HSE06 on r2SCAN geometries gives a Zn atom (bonded to 4 O; 2.98 Å from the defect) at interstitial H (charge -1; as a hydroxyl; nearest metals Ga at 2.5 Å, Ga at 2.5 Å, Zn at 2.6 Å, Zn at 3.0 Å and In at 3.3 Å) in glassy InGaZnO4 (remark: such values missed their lab check; a learned potential made the glass; it may ionize in a larger cell; metals trap two of the electrons, and in HSE06 such forms are almost never as stable as charge +1; includes a lasting rearrangement of the glass) a C_Q (e²qQ/h) of ⁶⁷Zn of 16.8 MHz. r²SCAN gives a Zn atom (bonded to 4 O; 3.26 Å from the defect) at interstitial H (charge -1; as H on metal; nearest metals Zn at 1.7 Å, Zn at 1.8 Å, Zn at 2.2 Å, Zn at 2.7 Å and Zn at 2.9 Å) in amorphous phase of In-Ga-Zn-O with 1:1:4 cation stoichiometry (remark: such values missed their lab check; a learned potential made the glass; usually not the lowest form at this charge) a C_Q (e²qQ/h) of ⁶⁷Zn of -15.3 MHz and an asymmetry parameter of the nuclear quadrupole interaction of 0.59.